First-principles data

near-interface Ge vacancy in SiO₂/Si₀.₇₅Ge₀.₂₅(110) (Si₀.₇₅Ge₀.₂₅ pseudomorphic to Si), 2.8 Å into the Si₀.₇₅Ge₀.₂₅ from interface 1, site bonded to 4 Si by HSE (remark: one site in one model; includes a wider rearrangement of the stack; not converged with the cell's size; this method missed its lab check; includes rebonding) => defect level above the Si₀.₇₅Ge₀.₂₅ VBM for a change of charge from 0 to -1 with atoms frozen in the initial-state geometry 0.93 eV, E_relax after vertical transition (0 → -1) 0.28 eV, defect level above the Si₀.₇₅Ge₀.₂₅ VBM for a change of charge from -1 to 0 with atoms frozen in the initial-state geometry 0.03 eV, E_relax after vertical transition (-1 → 0) 0.61 eV, mass-weighted distortion ΔQ (0/-1) 19.4 amu^½ Å
Ge interstitial near the interface between HfO₂/SiO₂ and Si₀.₇₅Ge₀.₂₅(001) strained to Si, 0.3 Å into the Si0.75Ge0.25 from interface 4, the lower (001) face of Si0.75Ge0.25 against SiO2, bonded to 3 Ge + 2 Si at charge +2, bonded to 1 Ge + 1 H + 1 Si at charge -1 by HSE (remark: one site in one model; one charge is only metastable; the defect moves or rebonds away from this site; this method missed its lab check; includes rebonding) => defect level above the Si₀.₇₅Ge₀.₂₅ VBM for a change of charge from +1 to 0 with atoms frozen in the initial-state geometry 0.62 eV, E_relax after vertical transition (+1 → 0) 1.04 eV, mass-weighted distortion ΔQ (+1/0) 11.6 amu^½ Å